First-principles data

compound; symmetry; case; functional; calculated bandgap energy [eV]
Cu2SnP2(10-11) surface; P-3m1; t_film = 11.8 Å; HISS; 0.00